First-principles data

At the r²SCAN+rVV10 level, 1T-vanadium diselenide (-2% uniaxial deformation along [0001]) shows a magnetic moment per atom of 0.4 Bohr magnetons per atom.
According to mTASK, NaIrF₆ in R3̄m has a magnetic moment per atom of 0.2 Bohr magnetons per atom.
At the PBEsol+SOC level, SrCo₂Ge₂ in I4/mmm (in the unit cell of SrRu₂Ge₂) shows a magnetic moment per atom of 0.2 Bohr magnetons per atom.
At the mBEEF level, Rb₂VCl₃F in Immm (+1.6% uniaxial deformation along [001]) (remark: not the ground state) shows a magnetic moment per atom of 0.4 Bohr magnetons per atom.